First-principles data

At the PBEsol on r2SCAN geometries level, the Sn_Si defect in TiSi2 (Fddd, orthorhombic) (remark: not checked against measurements) shows a dissolution energy of Sn with elemental bulk Sn and Si as reference states of 1.43 eV.
According to HSE06 on r2SCAN geometries, an extra Mo atom in amorphous SiO2 with one OH group to six Si (charge +2, Fermi level at mid-gap, mean over cells' lowest sites) (remark: not checked against measurements; the glass is a bond-switching model; the glass settled further in some cells) has an insertion energy relative to an isolated Mo atom of -1.69 eV.
At the optB86b-vdW on r2SCAN geometries level, the Si_Ta defect in TaC (Fm-3m, cubic) (rich limits set by the pure elements or spontaneous vacancies, ignoring other compounds) (remark: not checked against measurements) shows a solution energy of Si under Ta-rich conditions, relative to bulk Si of 2.58 eV and a solution energy of Si under C-rich conditions, relative to bulk Si of 1.98 eV.
According to PBEsol on r2SCAN geometries, a single interstitial Ru atom in a-La2Si2O7 (charge -1, Fermi level at mid-gap, mean over cells' lowest sites) (remark: not checked against measurements; a learned potential made the glass) has a solution energy relative to bulk Ru of 4.78 eV and an insertion energy relative to an isolated Ru atom of -2.99 eV.
At the rev-vdW-DF2 on r2SCAN+rVV10 geometries level, one He atom in bond-switching model of amorphous SiO2 at normal density (at one cell's lowest site, centred 2.93 Å from the nearest atom of the undisturbed glass, closest contact He to O 2.94 Å) (remark: not checked against measurements; the glass is a bond-switching model) shows an incorporation energy relative to the isolated gas species (negative if bound) of -0.05 eV.
According to PBE0-D3(BJ) on r2SCAN+rVV10 geometries, one He atom in porous organosilicate glass (SiCOH) with two methyl groups to three Si (modelled as Si27C18O45H54) (at one cell's lowest site, centred 2.83 Å from the nearest atom of the undisturbed glass, closest contact He to H 2.83 Å) (remark: not checked against measurements; the glass is a bond-switching model) has an incorporation energy relative to the isolated gas species (negative if bound) of -0.04 eV.
At the RPBE on r2SCAN geometries level, interstitial Mn in Ta (Im-3m) (remark: not checked against measurements) shows a solution energy of Mn relative to bulk Mn of 2.90 eV.
At the r2SCAN+rVV10 on rescaled r2SCAN geometries level, N bound to the Al vacancy in RuAl (Pm-3m, cubic) (N next to 1 Al and 4 Ru, one Ru atom moved from its own site to a site of Al, including the vacancy's formation, N taken from NH3 with release of H2, removed Al referred to the pure element) (remark: not checked against measurements) shows an E_sol (no ZPE) of 4.78 eV and a solution energy including r2SCAN zero-point energy of 4.38 eV.
At the r2SCAN on r2SCAN+rVV10 geometries level, one HF molecule in amorphous hydrogenated silicon nitride (SiN:H) with 20 atomic percent hydrogen (simulation cell Si44N62H26) (at one cell's lowest site, centred 2.12 Å from the nearest atom of the undisturbed glass, closest contact H to N 1.61 Å) (remark: not checked against measurements; the glass is a bond-switching model; for the intact gas, which may also react with the glass) shows an incorporation energy relative to the isolated gas species (negative if bound) of -0.62 eV.
At the optB86b-vdW on r2SCAN geometries level, Co on Mo's site in MoP (P-6m2) (remark: not checked against measurements) shows a dissolution energy of Co with elemental bulk Co and Mo as reference states of 1.50 eV.
According to DFT (r2SCAN), B bound to the C vacancy in Ti2AlC (P63/mmc, hexagonal) (B next to 6 Ti, including the vacancy's formation, B taken from B2H6 with release of H2, removed C referred to the pure element) (remark: not checked against measurements) has an E_sol (no ZPE) of 1.70 eV and a ZPE-corrected solution energy of 1.38 eV.
According to HSE06 on r2SCAN geometries, an extra La atom in hydrogenated amorphous silicon, with 10% H (charge +1, Fermi level at mid-gap, mean over cells' lowest sites) (remark: not checked against measurements; a learned potential made the glass; the glass settled further in some cells) has an insertion energy relative to an isolated La atom of -5.84 eV.
According to DD-PBE0 on r2SCAN geometries, an extra Sn atom in hydrogenated amorphous silicon carbonitride (SiCN:H) with 39% H (charge +2, Fermi level at mid-gap, mean over cells' lowest sites) (remark: not checked against measurements; the glass is a bond-switching model; the glass settled further in some cells) has an insertion energy relative to an isolated Sn atom of 0.16 eV.
According to r2SCAN+rVV10 on rescaled r2SCAN geometries, P bound to the Sc vacancy in Al3Sc (Pm-3m, cubic) (P next to 8 Al and 1 Sc, including the vacancy's formation, P taken from PH3 with release of H2, removed Sc referred to the pure element) (remark: not checked against measurements) has an E_sol (no ZPE) of 2.91 eV and a solution energy including r2SCAN zero-point energy of 2.71 eV.
According to DD-PBE0 on r2SCAN geometries, a single Cu impurity in porous organosilicate glass (SiCOH) with methyl groups numbering two-thirds of the Si atoms (charge -1, Fermi level at mid-gap, mean over cells' lowest sites) (remark: not checked against measurements; the glass is a bond-switching model) has an insertion energy relative to an isolated Cu atom of 2.26 eV.
At the HSE06 on r2SCAN geometries level, one excess In atom in hydrogenated a-Si with 10% H (charge +1, Fermi level at mid-gap, mean over cells' lowest sites) (remark: not checked against measurements; a learned potential made the glass) shows an insertion energy relative to an isolated In atom of -2.42 eV.